| compound | space group | functional | remark | result |
|---|---|---|---|---|
| Au2GeO3 | Cc, no. 9 | GGA-PBEsol | - | Hill shear modulus 16.18 GPa; Young's modulus (Voigt–Reuss–Hill average) 45.50 GPa; Poisson's ratio from the Hill-averaged bulk and shear moduli 0.406; vL (polycrystal) 3.286 km s⁻¹; aggregate shear-wave velocity VS 1.307 km s⁻¹ |
| Mg3Au4Sn | Im-3m, no. 229 | PET-OMat-S (machine-learned potential) | without LO-TO splitting | ω_max(Γ) 219 cm^-1 |